Calculated properties

r2SCAN + spin-orbit coupling predicts that La7Rh3 (space group P63mc) (r2SCAN structure) has an areal ballistic conductance for transport normal to the (0001) plane of 0.289 ×10¹⁵ S/m², an areal ballistic conductance for transport normal to the (101̄0) plane of 0.222 ×10¹⁵ S/m², an areal ballistic conductance for transport normal to the (112̄0) plane of 0.223 ×10¹⁵ S/m² and an areal ballistic conductance for transport normal to the (101̄1) plane of 0.274 ×10¹⁵ S/m².
r2SCAN + spin-orbit coupling predicts that tetragonal YC₂ (remark: not checked against measurements) has an areal ballistic conductance for transport normal to the (001) plane of 0.820 ×10¹⁵ S/m², an areal ballistic conductance for transport normal to the (100) plane of 0.656 ×10¹⁵ S/m², an areal ballistic conductance for transport normal to the (110) plane of 0.604 ×10¹⁵ S/m², an areal ballistic conductance for transport normal to the (101) plane of 0.707 ×10¹⁵ S/m², an areal ballistic conductance for transport normal to the (111) plane of 0.646 ×10¹⁵ S/m² and an orientation-averaged ballistic conductance per unit area of 0.702 ×10¹⁵ S/m².
DFT (r2SCAN) gives YRh₂Si (space group P6₃/mmc) (r2SCAN structure) an areal ballistic conductance for transport normal to the (0001) plane of 0.477 ×10¹⁵ S/m², an areal ballistic conductance for transport normal to the (101̄0) plane of 0.163 ×10¹⁵ S/m², an areal ballistic conductance for transport normal to the (112̄0) plane of 0.164 ×10¹⁵ S/m² and an areal ballistic conductance for transport normal to the (101̄1) plane of 0.218 ×10¹⁵ S/m².
DFT (r2SCAN) gives pyrite-type CuS₂ (r2SCAN structure) an areal ballistic conductance for transport normal to the (001) plane of 0.544 ×10¹⁵ S/m², an areal ballistic conductance for transport normal to the (110) plane of 0.579 ×10¹⁵ S/m² and an areal ballistic conductance for transport normal to the (111) plane of 0.608 ×10¹⁵ S/m².
hybrid DFT (HSE06) predicts that ScPtP (space group Pnma) (r2SCAN structure, axes b < a < c) (remark: its Fermi surface is small, so slight doping could change this greatly) has an areal ballistic conductance for transport normal to the (001) plane of 0.0420 ×10¹⁵ S/m², an areal ballistic conductance for transport normal to the (100) plane of 0.0426 ×10¹⁵ S/m², an areal ballistic conductance for transport normal to the (010) plane of 0.0579 ×10¹⁵ S/m², an areal ballistic conductance for transport normal to the (110) plane of 0.0549 ×10¹⁵ S/m², an areal ballistic conductance for transport normal to the (101) plane of 0.0398 ×10¹⁵ S/m² and an areal ballistic conductance for transport normal to the (011) plane of 0.0550 ×10¹⁵ S/m².
DFT (r2SCAN) predicts that Nb₂B₃ (space group Cmcm) (remark: not checked against measurements) has an areal ballistic conductance for transport normal to the (001) plane of 0.808 ×10¹⁵ S/m², an areal ballistic conductance for transport normal to the (100) plane of 0.712 ×10¹⁵ S/m², an areal ballistic conductance for transport normal to the (010) plane of 0.561 ×10¹⁵ S/m², an areal ballistic conductance for transport normal to the (110) plane of 0.709 ×10¹⁵ S/m², an areal ballistic conductance for transport normal to the (101) plane of 0.732 ×10¹⁵ S/m² and an areal ballistic conductance for transport normal to the (011) plane of 0.805 ×10¹⁵ S/m².
DFT (r2SCAN) predicts that Zr₅Al₃C (space group P6₃/mcm) (r2SCAN structure) has an areal ballistic conductance for transport normal to the (0001) plane of 0.777 ×10¹⁵ S/m², an areal ballistic conductance for transport normal to the (101̄0) plane of 0.248 ×10¹⁵ S/m², an areal ballistic conductance for transport normal to the (112̄0) plane of 0.249 ×10¹⁵ S/m² and an areal ballistic conductance for transport normal to the (101̄1) plane of 0.631 ×10¹⁵ S/m².
hybrid DFT (HSE06) gives Pb₂BiAuTe₂S₃ (space group Pmmn) (r2SCAN structure, axes a < c < b) (remark: without dispersion, so weakly bound layers or chains may lie too far apart) an areal ballistic conductance for transport normal to the (001) plane of 0.00458 ×10¹⁵ S/m², an areal ballistic conductance for transport normal to the (100) plane of 0.103 ×10¹⁵ S/m², an areal ballistic conductance for transport normal to the (010) plane of 0.0845 ×10¹⁵ S/m², an areal ballistic conductance for transport normal to the (110) plane of 0.107 ×10¹⁵ S/m², an areal ballistic conductance for transport normal to the (101) plane of 0.0943 ×10¹⁵ S/m² and an areal ballistic conductance for transport normal to the (011) plane of 0.0516 ×10¹⁵ S/m².
DFT (r2SCAN) predicts that LuNiP (space group P6₃/mmc) (r2SCAN structure) has an areal ballistic conductance for transport normal to the (0001) plane of 0.430 ×10¹⁵ S/m², an areal ballistic conductance for transport normal to the (101̄0) plane of 0.453 ×10¹⁵ S/m², an areal ballistic conductance for transport normal to the (112̄0) plane of 0.449 ×10¹⁵ S/m² and an areal ballistic conductance for transport normal to the (101̄1) plane of 0.453 ×10¹⁵ S/m².
RPBE predicts that FeB-type TiSi (remark: not checked against measurements) has an areal ballistic conductance for transport normal to the (001) plane of 0.232 ×10¹⁵ S/m², an areal ballistic conductance for transport normal to the (100) plane of 0.236 ×10¹⁵ S/m², an areal ballistic conductance for transport normal to the (010) plane of 0.247 ×10¹⁵ S/m², an areal ballistic conductance for transport normal to the (110) plane of 0.242 ×10¹⁵ S/m², an areal ballistic conductance for transport normal to the (101) plane of 0.239 ×10¹⁵ S/m² and an areal ballistic conductance for transport normal to the (011) plane of 0.246 ×10¹⁵ S/m².
r2SCAN + spin-orbit coupling gives LuNiGa₄ (space group Cmcm) (r2SCAN structure, axes a < c < b) an areal ballistic conductance for transport normal to the (001) plane of 0.497 ×10¹⁵ S/m², an areal ballistic conductance for transport normal to the (100) plane of 0.567 ×10¹⁵ S/m², an areal ballistic conductance for transport normal to the (010) plane of 0.353 ×10¹⁵ S/m², an areal ballistic conductance for transport normal to the (110) plane of 0.555 ×10¹⁵ S/m², an areal ballistic conductance for transport normal to the (101) plane of 0.546 ×10¹⁵ S/m² and an areal ballistic conductance for transport normal to the (011) plane of 0.473 ×10¹⁵ S/m².
hybrid DFT (HSE06) gives LuB12 (space group Fm-3m) (r2SCAN structure) an areal ballistic conductance for transport normal to the (001) plane of 0.364 ×10¹⁵ S/m², an areal ballistic conductance for transport normal to the (110) plane of 0.414 ×10¹⁵ S/m² and an areal ballistic conductance for transport normal to the (111) plane of 0.423 ×10¹⁵ S/m².
r2SCAN + spin-orbit coupling predicts that MnP-type IrSi (space group Pnma) (r2SCAN structure, axes b < a < c) (remark: the lattice has imaginary phonons at 295 K in one or more functionals) has an areal ballistic conductance for transport normal to the (111) plane of 0.563 ×10¹⁵ S/m².
DFT (PBEsol) gives Sc3As2 (space group Pnma) (r2SCAN structure, axes b < a < c) an areal ballistic conductance for transport normal to the (001) plane of 0.148 ×10¹⁵ S/m², an areal ballistic conductance for transport normal to the (100) plane of 0.147 ×10¹⁵ S/m², an areal ballistic conductance for transport normal to the (010) plane of 0.336 ×10¹⁵ S/m², an areal ballistic conductance for transport normal to the (110) plane of 0.304 ×10¹⁵ S/m², an areal ballistic conductance for transport normal to the (101) plane of 0.154 ×10¹⁵ S/m² and an areal ballistic conductance for transport normal to the (011) plane of 0.327 ×10¹⁵ S/m².
LAK predicts that La₄Al₅Br₂ (space group Cmmm) (r2SCAN structure, axes c < a < b) has an areal ballistic conductance for transport normal to the (111) plane of 0.176 ×10¹⁵ S/m².
DFT (PBEsol) gives orthorhombic PtSi (r2SCAN structure, axes b < a < c) (remark: the lattice has imaginary phonons at 295 K in one or more functionals) an areal ballistic conductance for transport normal to the (001) plane of 0.399 ×10¹⁵ S/m², an areal ballistic conductance for transport normal to the (100) plane of 0.443 ×10¹⁵ S/m², an areal ballistic conductance for transport normal to the (010) plane of 0.432 ×10¹⁵ S/m², an areal ballistic conductance for transport normal to the (110) plane of 0.440 ×10¹⁵ S/m², an areal ballistic conductance for transport normal to the (101) plane of 0.446 ×10¹⁵ S/m² and an areal ballistic conductance for transport normal to the (011) plane of 0.438 ×10¹⁵ S/m².